Compound	Space group	Method	Result
AgCd(CO3)F	P-6c2	DFT (r2SCAN)	V/N 13.2 Å³ per atom
Al3 Cu5 Li5 Sc2	P3m1	DFT-PBE	net magnetization 0.00 Bohr magnetons per atom